First-principles data

the gas-phase ligand exchange Nb((CH3)3CN)(N(CH3)2)3 + Al(CH3)3 → Nb((CH3)3CN)(N(CH3)2)2(CH3) + Al(N(CH3)2)(CH3)2 / collision-limit rate theory on PBE0-D3(BJ)//ωB97X-D3(BJ) (remark: not checked against measurements; no saddle was found, and the real rate may be far lower; the pair may be trapped as a complex) / upper-bound log₁₀[k$_{∞}$(100 °C)/(cm³ molec⁻¹ s⁻¹)]: -9.7 / upper-bound log₁₀[k$_{∞}$(200 °C)/(cm³ molec⁻¹ s⁻¹)]: -9.6 / upper-bound log₁₀[k$_{∞}$(300 °C)/(cm³ molec⁻¹ s⁻¹)]: -9.5 / upper-bound log₁₀[k$_{∞}$(400 °C)/(cm³ molec⁻¹ s⁻¹)]: -9.5
AlMe2Cl adsorbed on the bare InP(110) surface, non-dissociative adsorption, θ = 0.68 nm⁻² / r2SCAN+rVV10 (remark: this method missed its lab check; counts from the monomer, though the vapour can be largely dimers) / energy of adsorption, negative when adsorption is favorable: -1.87 eV
CH$_{2}$CH + O → CH$_{2}$C + OH reaction with all species adsorbed on Cu(111) / harmonic transition-state theory on rev-vdW-DF2 (remark: this method missed its lab check on barriers) / log10(k$_{f}$/s⁻¹) at 200 °C, per site at unit coverages: 4.7 / log10(k$_{f}$/s⁻¹) at 300 °C, per site at unit coverages: 6.2 / log10(k$_{f}$/s⁻¹) at 400 °C, per site at unit coverages: 7.2 / log10 of the reverse rate constant in s⁻¹ at 300 °C, per site at unit coverages: 3.3
methylated amorphous SiO2 (a model of SiOCH), with 2.8 Si-CH3 and 1.4 OH per nm², reaction C5HF6O2* + H2 → Hhfac + H* at a full inhibitor layer of hexafluoroacetylacetone (enol) (bound by Hhfac + OH* → C5HO2F6* + H2O; 0.7 per nm²), 1.45 nm² cell, gas at 10 Pa / transition-state theory on r2SCAN+rVV10 (remark: this method missed its lab check on layers' densities and losses; one patch of a glass that a learned potential made; the slab may have a lower form) / log10 of the net rate per site in s⁻¹ at 150 °C, ignoring competing reactions: -19.1 / log10 of the net rate per site in s⁻¹ at 250 °C, ignoring competing reactions: -15.2 / log10 of the net rate per site in s⁻¹ at 350 °C, ignoring competing reactions: -12.5 / log10 of the net rate per site in s⁻¹ at 450 °C, ignoring competing reactions: -10.6
amorphous-phase HfO$_{2}$, reaction Hf-O + HF → Hf-F + H-O of one molecule with one Hf-O bond, for one 2.01 Å Hf–O linkage taken as typical, its attacked Hf starting with 5 bonds to O and its outgoing O with 3 to Hf at 104° and 137° to the linkage, once the molecule has reacted / r2SCAN+rVV10 (remark: a learned potential made the glass; other bonds change too; the molecule splits at another bond first; the attacked bond doesn't fully break) / attacked-Hf Bader charge: 2.66 e / leaving O Bader charge: -1.32 e / Bader effective charge of the F atom originating from the molecule: -0.76 e / QTAIM charge of the transferred H atom: 0.61 e
isolated system of one neutral calcium atom and one neutral technetium atom, lowest electronic state found, positive when Tc carries the partial positive charge / scalar-relativistic r2SCAN / permanent dipole moment (PDM) at R = 0.6 Å: -1.67 D / permanent dipole moment (PDM) at R = 0.7 Å: -1.31 D / permanent dipole moment (PDM) at R = 0.8 Å: -0.82 D / permanent dipole moment (PDM) at R = 0.9 Å: 0.82 D / permanent dipole moment (PDM) at R = 1 Å: 1.50 D / permanent dipole moment (PDM) at R = 1.1 Å: 1.09 D
the reaction acac* + O* → CH3C(O)CHC(CH2)O* + OH* on Ru(10-11), acac: acetylacetonate / harmonic transition-state theory on rev-vdW-DF2 (remark: this method missed its lab check on barriers) / log10(k$_{f}$/s⁻¹) at 200 °C, per site at unit coverages: 2.1 / log10(k$_{f}$/s⁻¹) at 300 °C, per site at unit coverages: 4.0 / log10(k$_{f}$/s⁻¹) at 400 °C, per site at unit coverages: 5.4 / log10 of the reverse rate constant in s⁻¹ at 300 °C, per site at unit coverages: 4.2
(0001)-oriented α-Al$_{2}$O$_{3}$ with its surface hydroxylated to 15.3 bridging OH per nm², Si atom (bonded to 2 H, and to O of the surface) of intact adsorbed SiH2, surface coverage 0.73 nm⁻² / PBEsol ΔSCF on r2SCAN+rVV10 geometries (remark: its lab check passed, but had no case like this) / Si 2p3/2 BE (vs. E$_{vac}$ of the adsorbate-free surface, one-point calibration to experiment): 104.22 eV
rocksalt MgO with 1 Mg replaced by Be in a supercell of 16 formula units, (001)-oriented film under 0% biaxial strain, space group R3m, pseudocubic setting with a ≤ b / GGA-PBEsol (remark: the same calculation in r2SCAN+rVV10 missed its lab check; r2SCAN+rVV10 missed a lab check of how strain shifts anatase's soft mode) / soft phonon frequency for polarization along a: 374 cm-1 / frequency of the b-polarised soft phonon: 374 cm-1 / ω$_{soft}$ (E ∥ c): 374 cm-1 / fractional soft-mode contribution to ε$_{ion}$ along a: 0.13 / Δε$_{soft}$/ε$_{ion}$ along b: 0.13 / Δε$_{soft}$/ε$_{ion}$ along c: 0.13
bare (010) surface of NiSi (space group Pnma, b < a and b < c), surface Ni atom (bonded to 5 Si, and to W of the adsorbate; 0.1 Å below the adsorbate-free surface's top heavy atom) beside reacted WCl6 (split into Cl4W (on Ni and Si) and 2 × Cl (on Si)), surface coverage 0.89 nm⁻² / r2SCAN ΔSCF on r2SCAN+rVV10 geometries (remark: its lab check passed, but had no case like this; the thin slab distorts; the surface is metastable, as it has a lower form; other products may be lower) / Ni 2p3/2 CLS relative to the substrate component: -0.51 eV / Ni 2p3/2 core-level shift excluding final-state screening, relative to the same line of the substrate: -0.38 eV / final-state term of ΔE$_{B}$(Ni 2p3/2) relative to the substrate peak: -0.13 eV
Si(100)-(2×1), with one H on each dimer atom, after replacing 5.1 H per nm² by F, removal of one surface atom as SiF4(g), 1.18 nm² cell / HSE06//r2SCAN+rVV10 (remark: not checked against measurements; an upper bound) / energy required for removal at the least strongly held site found, any ligands being taken from the surface: 4.33 eV
titanium substituting for indium near the interface of amorphous Al$_{2}$O$_{3}$ on amorphous In$_{3}$GaZn$_{2}$O$_{8}$, a-In$_{3}$GaZn$_{2}$O$_{8}$ side of interface 1, d = 2.3 Å / r²SCAN (remark: one site in one model; shallow levels aren't counted) / stable charge state q for any E$_{F}$ in the a-In$_{3}$GaZn$_{2}$O$_{8}$ gap: 1 e
HCOO/Mo(110), periodic surface cell of 1.12 square nanometres / r2SCAN+rVV10//rev-vdW-DF2 / average formation energy ΔE$_{form}$ per adsorbed species at 0.9 adsorbates/nm², with gaseous H$_{2}$O, CH$_{4}$ and H$_{2}$ as references: -0.10 eV / average formation energy ΔE$_{form}$ per adsorbed species at 2.7 adsorbates/nm², with gaseous H$_{2}$O, CH$_{4}$ and H$_{2}$ as references: -0.15 eV / average formation energy ΔE$_{form}$ per adsorbed species at 3.6 adsorbates/nm², with gaseous H$_{2}$O, CH$_{4}$ and H$_{2}$ as references: -0.17 eV / average formation energy ΔE$_{form}$ per adsorbed species at 7.1 adsorbates/nm², with gaseous H$_{2}$O, CH$_{4}$ and H$_{2}$ as references: -0.06 eV / average formation energy ΔE$_{form}$ per adsorbed species at 8.0 adsorbates/nm², with gaseous H$_{2}$O, CH$_{4}$ and H$_{2}$ as references: 0.26 eV / average formation energy ΔE$_{form}$ per adsorbed species at 10.7 adsorbates/nm², with gaseous H$_{2}$O, CH$_{4}$ and H$_{2}$ as references: 0.98 eV
aqueous cleavage of the Si-O bond of Si(OH)-O at a corner of the prism Si6O9, on the edge between its two triangles, whose other corners bear H (a cluster model of SiO2) by HF with H3O⁺, 3 additional explicit water molecules, 1 M preassociated etchant, associative pathway / PBE0-D3(BJ)/SMD//B3LYP-D4 (remark: this method missed its lab check) / Gibbs free energy barrier at 25 °C (largest rise from the reactants or any preceding minimum): 71.4 kJ mol⁻¹ / per-bond log10 TST rate (rate in s⁻¹) for 1 M preassociated etchant at T = 25 °C: 0.3
aqueous half-reaction [Mn(HO2)(H2O)5]²⁺ + e⁻ ⇌ [Mn(HO2)(H2O)5]⁺, ligand, in any protonation state: peroxide / PBE0-D3(BJ)/SMD//B3LYP-D4 with no outer waters and a literature proton hydration energy (remark: the same calculation in ωB97M-V/SMD missed its lab check; the method's mean absolute error on like measurements is 0.38 V; spin-contaminated) / standard reduction potential on the SHE scale: 0.91 V
B4 ZnO / r²SCAN / minimum principal value of the onsite force-constant tensor Φ$_{ii}$ of the zinc atom: 10.8 eV/Å² / intermediate principal value of the onsite force-constant tensor Φ$_{ii}$ of the zinc atom: 11.5 eV/Å² / Zn self-force constant along the stiffest principal axis: 11.5 eV/Å²
surface reaction AlH$_{3}$F(ads) + WOF$_{3}$(ads) → WHOF$_{3}$(ads) + AlH$_{2}$F(ads) on W(110) / rev-vdW-DF2 (remark: this method puts whole depositions too far uphill) / ΔE$_{rxn}$ (species adsorbed separately): 0.73 eV
the reaction Co(CH2CHCH2)(CO)3(g) → Co(s) + C2H4(g) + 1/2 C2H2(g) + 3 CO(g) / ωB97M-V with measured sublimation enthalpies (remark: this method missed its lab check) / enthalpy change of the reaction at 298 K: 1.15 eV
amorphous InGaZnO_x (In/Ga/Zn molar ratio 1/3/2), O atom (bonded to 1 In, 1 Ga and 2 Zn; 3.42 Å from the defect) at interstitial H (charge -1; as a hydroxyl; nearest metals Zn at 2.4 Å, In at 2.7 Å, In at 2.8 Å, Ga at 2.8 Å and Ga at 3.0 Å) / r²SCAN (remark: such values missed their lab check; a learned potential made the glass; it may ionize in a larger cell; metals trap two of the electrons, and in HSE06 such forms are almost never as stable as charge +1) / oxygen-17 quadrupolar coupling C_Q: 1.17 MHz / EFG tensor asymmetry: 0.76
amorphous Si$_{3}$N$_{4}$ film surface with NH$_{2}$ and NH site densities of 4.3 and 4.3 nm⁻², respectively, reaction N-H* + Ru(PhEt)(Et-chd) → N-Ru(Et-chd)(PhEt·H)* (Ru(PhEt)(Et-chd) = (1-ethyl-1,4-cyclohexadiene)(ethylbenzene)ruthenium) at a full inhibitor layer of butanal (bound by butanal → C4H8O*; 0.9 per nm²), 1.16 nm² periodic slab model / HSE06-D3(BJ)//r2SCAN+rVV10 (remark: not checked against measurements; its edge-sharing tetrahedra may be unusually reactive; one patch of a glass that a learned potential made; the slab has a lower form) / reaction energy from the separated reactants to the adsorbed products: 0.15 eV
amorphous InGaZnO_x (In/Ga/Zn molar ratio 1/2/1), Ga atom (bonded to 4 O; to 5 O without the defect; 2.25 Å from the defect) at an O vacancy (charge +2; the missing O was bonded to 3 Ga; nearest metals Ga at 2.0 Å, Ga at 2.1 Å, Ga at 2.2 Å, Zn at 2.7 Å and Zn at 3.1 Å) / r²SCAN (remark: not checked against measurements; a learned potential made the glass; without the cell's charged background, about 0.2 eV higher per unit of positive charge; with the core hole its sign may differ) / initial-state ΔBE(Ga 1s) vs. the Ga mean in the defect-free film: 0.20 eV / initial-state Ga 1s core-level shift (CLS) from the same atom's binding energy in the pristine structure: 0.14 eV
baddeleyite (ZrO$_{2}$), oxygen divacancy, charge -1, spin 1/2, on the O site with 4 Zr at a mean 2.21 Å and the O site with 4 Zr at a mean 2.21 Å, about Ci symmetry, nucleus: Zr with 5 O at 2.06 to 2.26 Å, with the most spin, mean of 2 alike / PBEsol on HSE06 geometries (remark: hardly checked against measurements for such a metal; much of the isotropic part may be the PAW potential's error; the isotropic part is numerically unsure by about 3 MHz; the orbital term is left out, and may be large; the isotropic part lacks core polarization) / isotropic hyperfine parameter a for zirconium-91: 3.90 MHz
amorphous InGaZnO4 (cooled at 270 K/ps), Ga atom (bonded to 4 O; 3.23 Å from the defect) at an O vacancy holding one H (charge -1; as H on metal; the missing O was bonded to 2 In and 2 Zn; nearest metals Zn at 1.7 Å, Zn at 1.9 Å, In at 2.7 Å, In at 2.7 Å and Ga at 3.2 Å) / r²SCAN (remark: not checked against measurements; a learned potential made the glass; metals trap two of the electrons, and in HSE06 such forms are almost never as stable as charge +1; includes a lasting rearrangement of the glass; without the cell's charged background, about 0.2 eV higher per unit of positive charge; with the core hole its sign may differ) / initial-state ΔBE(Ga 1s) vs. the Ga mean in the defect-free film: -0.20 eV / initial-state Ga 1s core-level shift (CLS) from the same atom's binding energy in the pristine structure: 0.02 eV
bare TiN(100), WF6 adsorbed on a full inhibitor layer of acetic acid (bound by AcOH → C2H3O2* + ½ H2; 5.6 per nm²), less one molecule per cell,, 1.78 nm² cell, gas at 10 Pa / transition-state theory on optB88-vdW//r2SCAN+rVV10 (remark: not checked against measurements; with estimated vibrations) / log10 of the fractional coverage of physisorbed or chemisorbed intact molecules in equilibrium with the gas at 400 °C, not counting reactions: 0.0